DFT results

We ran r²SCAN on AlPOS3 [P1] and found that its volume per atom is 21 Å³/atom.

When Ba2Sr2AsSbBr2 [P2/m] is calculated with optB88-vdW, the enthalpy of formation is -1.9 eV per atom.